[r²SCAN] MoTa₇, (100) film, ~9 Å slab cut parallel to {110} of the cubic parent structure, with Cr occupying the outermost Mo sites: density of states within about 0.2 eV of the Fermi level = 1.134 states/eV per atom
[r²SCAN+SOC] Ti3AuAl2 [P4/mmm], (110) surface, 8.0 Å film: density of states within about 0.2 eV of the Fermi level = 1.156 states/eV per atom
[HSE06] InLa₄Te₃ [I4/mmm], (100)-oriented surface, thickness t = 16.0 Å: density of states within about 0.2 eV of the Fermi level = 0.333 states/eV per atom
[r²SCAN+D3(BJ)] PdMoHf₄ [P4/mmm], (110)-oriented surface, thickness t = 7.0 Å: density of states within about 0.2 eV of the Fermi level = 0.964 states/eV per atom
[LDA] Rh₂RuZr₃ [P-3m1]: density of states within about 0.2 eV of the Fermi level = 0.891 states/eV per atom
[GGA-PBEsol] GaNi₄Pt₄, (100) film, ca. 8 Å thick, in the ordered crystal's own setting, outermost Ni sites occupied by Fe: density of states within about 0.2 eV of the Fermi level = 1.024 states/eV per atom, spin polarisation near the Fermi level = -42.32 %, largest spin moment on one atom = 2.917 μB
[r²SCAN+D3(BJ)-ATM] Ga₂CuBa [Cmcm], (001)-oriented surface, thickness t = 3.5 Å: density of states within about 0.2 eV of the Fermi level = 0.882 states/eV per atom
[r²SCAN] PtCo₂Fe, (100) film, ca. 7 Å thick, outermost iron exchanged for ruthenium: density of states within about 0.2 eV of the Fermi level = 0.738 states/eV per atom, spin polarisation near the Fermi level = -40.65 %, largest spin moment on one atom = 3.070 μB
[GGA-PBEsol] Pd₂CaPAs [I4mm], (100)-oriented surface, thickness t = 6.3 Å: density of states within about 0.2 eV of the Fermi level = 0.379 states/eV per atom
[WC] PtCaSiGe₂ [I4mm], (100)-oriented surface, thickness t = 17.4 Å: density of states within about 0.2 eV of the Fermi level = 0.320 states/eV per atom
[r²SCAN+SOC] AlCu₃Pt₄ [C2/m], (100)-oriented surface, thickness t = 9.9 Å: density of states within about 0.2 eV of the Fermi level = 0.376 states/eV per atom
[vdW-DF-cx] In₃CuAgAu [C2/m], (110)-oriented surface, thickness t = 14.1 Å: density of states within about 0.2 eV of the Fermi level = 0.352 states/eV per atom